Computed values

1. OH-terminated α-cristobalite SiO$_2$(101), 4.9 single SiOH/nm², reaction O-Cr(acac)2* + H2O → O-Cr(OH)(acac)* + Hacac (co-reactant's ligand exchange; following O-H* + Cr(acac)3 → O-Cr(acac)2* + Hacac; the grafted Cr is bonded to one O and one OH of the surface), 1.63 nm² surface cell: ωB97M-V//r2SCAN+rVV10 (remark: not checked against measurements) E$_{ads}$ of the unreacted molecule (negative = bound) -0.80 eV, reaction energy ΔE, separated reactants → separated products 2.22 eV, reaction energy at the most stable site found, from separated reactants to separated products 1.61 eV, pre-desorption reaction energy, from separated reactants to adsorbed products 0.30 eV, desorption energy of the gas-phase product 1.92 eV